Computed values

zinc-blende Ge₀.₅Si₀.₅, substitutional ruthenium on the germanium site (Ru_Ge), ordered host, 1×10²⁰ defects per cm³ in charge state 0 by PBEsol (partly with r2SCAN force constants) + T-matrix and Boltzmann transport (remark: the same calculation in r2SCAN missed its lab check; from a small supercell, whose images affect the defect strongly; the real, disordered material conducts heat much less well) => mean phonon-defect scattering rate from the force-constant change alone (0.5 THz) 0.0095 ns⁻¹, mean phonon-defect scattering rate from the force-constant change alone (1 THz) 0.14 ns⁻¹, mean phonon-defect scattering rate from the force-constant change alone (1.5 THz) 0.74 ns⁻¹, mean phonon-defect scattering rate from the force-constant change alone (2 THz) 4.2 ns⁻¹, mean phonon-defect scattering rate from the force-constant change alone (3 THz) 46 ns⁻¹, mean phonon-defect scattering rate from the force-constant change alone (4 THz) 44 ns⁻¹
2-atom Pt cluster on bare NiSi(010), in the setting Pnma, whose b is the shortest axis, most stable structure found, including reactions with the surface by RPBE (remark: the same calculation in r2SCAN+rVV10 missed its lab check; may include a change of the surface itself; it reacts with the surface, and a lower structure may well be missing; the thin slab distorts; the surface is metastable, as it has a lower form) => binding energy per atom against isolated adatoms (positive if bound) 0.05 eV, energy per atom relative to the bulk metal -1.07 eV, binding energy per atom against free atoms (positive if bound) 5.90 eV